DFT results

1. otherwise H-covered Si(001)-2×1, band of the symmetric Si-H stretch of SiH3 bonded to Si (one mode per cell) at the reacting site after the step Si2H6(g) → SiH3* + SiH3* (at neighbouring atoms of two dimers in one row (bare Si and bare Ge)), 2.4 nm² cell: r²SCAN+rVV10 (remark: the product may have lower forms) harmonic vibrational wavenumber ν̃ 2190 1/cm, fundamental frequency in the Morse oscillator model 2113 1/cm, harmonic frequency of the deuterated isotopologue (D replacing H) 1559 1/cm
2. a-SiO$_{2}$ (4.1 OH/nm²), band of the skeletal bend at N bonded to two C and Si (mixed with the skeletal bend at Si bonded to two C, N and O; one mode per cell) at the reacting site after the step O-H* + SiMe3(NMe2) → O-SiMe2(NMe2)* + CH4, 1.5 nm² surface cell: rev-vdW-DF2 (remark: such values missed their lab check in r2SCAN+rVV10; one small patch, and a learned potential made the glass; the product may have lower forms; less sure, as it couples to atoms that were held) harmonic vibrational wavenumber ν̃ 411 1/cm